First-principles data

Compound & Symmetry & System & observed & Functional & Remark & Electron band mass [m₀] \\
\hline
ZrSiC2 & P3m1, No. 156 & - & - & GLLB-SC & doubtful & 0.74 \\
AlGaO3 & Cm, No. 8 & - & - & PBEsol & - & 0.40 \\
MgCdHgSe3 & P3m1, No. 156 & -1.6% (11-20) biaxial strain & - & mBJ & - & 0.15 \\
Sr3Zr2TiO9 & Cmmm & - & - & PBEsol & - & 0.64 \\
ordered Mg0.2Zn0.8O & R3m, No. 160 & +1% (0001) biaxial strain & - & r2SCAN & - & 0.22 \\
NaI & Fm-3m & -4.5% uniaxial strain along [111], other dimensions held & - & PBE+D3 & - & 0.27 \\
ordered Mg0.375Zn0.625O & Cm, No. 8 & - & - & mBJ & - & 0.39 \\
antimony(III) sulfide & R-3m, No. 166 & -1% (0001) biaxial strain & - & LDA & doubtful: the gap is so narrow that the bands may be inverted & 0.16 \\
CdI2-type hafnium(IV) selenide & - & +3% (0001) biaxial strain & - & PBE+D3(BJ) & - & 0.54 \\
AlB3N2As2 & Pmm2, No. 25 & - & - & rev-vdW-DF2 & - & 0.47 \\
Zn2TeS & P-4m2 & - & - & r2SCAN & - & 0.17 \\
La2YAlO6 & C2/m, No. 12 & constrained to the La2ScAlO6 lattice & - & mBJ & doubtful & 5.23 \\
zinc telluride & P6_3mc, No. 186 & +1.5% axial strain in the [11-20] direction & unstrained ZnTe (F-43m): electron mass 0.12 m_e (average weighted mass) & PBE & - & 0.09 \\
Sr2HfTiO6 & Amm2 & +4.5% shear strain between [001] and [100] & - & r2SCAN & - & 1.93 \\
Ba2H3NO6 & P-62m, No. 189 & - & - & PBE+D3(BJ) & - & 3.76 \\
GeSi5 & Pm, No. 6 & - & - & PBE & doubtful & 0.36 \\
lanthanum scandium oxide & P-3m1, No. 164 & constrained to the LaYO3 lattice & - & AM05 & - & 1.70 \\
Y2Al2BN5 & R3m & on the lattice of Sc2Al2BN5 & - & vdW-DF-cx & - & 0.27 \\
ordered AlTe0.5Se0.5 & R3m, No. 160 & - & - & LDA & doubtful & 0.37 \\
InGaAlP3 & Imm2 & +3% biaxial strain in the (001) plane & - & LDA & - & 0.10 \\
ordered PbS0.5Se0.5 & P4/nmm, No. 129 & +1.5% (001) biaxial strain & - & r2SCAN & - & 0.17 \\
Ba2ZrPbO6 & Fm-3m, No. 225 & -3% (001) biaxial strain, out-of-plane dimension fixed & - & PBE & doubtful & 0.38 \\
ordered Sn0.25Si0.75O2 & P3m1, No. 156 & - & - & PBE & - & 0.76 \\
alpha-cesium lead tribromide & - & +2.4% axial strain in the [110] direction & - & rSCAN & - & 0.25 \\
AuSbMo2O8 & P2, No. 3 & - & - & LDA & - & 1.23 \\
B2NP & P-6m2, No. 187 & at 1.5 GPa & - & rev-vdW-DF2 & - & 0.11 \\
strontium aluminum tantalate & P4/mmm, No. 123 & +1.5% (001) biaxial strain & - & r2SCAN & doubtful & 0.45 \\
Cs2O & R-3m & - & - & PBE & - & 0.39 \\
InBiSb4Se6Te3 & - & sheet, +1.2% biaxial strain in its plane & - & PBE & - & 0.29 \\
In2Ga4ScAlSe12 & P1, No. 1 & +1.5% (010) biaxial strain & - & PBEsol & - & 0.18 \\
ScAlAs2 & R3m, No. 160 & - & - & PBE & - & 0.91 \\
GeSi5C5Sn & R3 & +2% biaxial strain in the (0001) plane, other dimensions held & - & PBE & - & 0.37 \\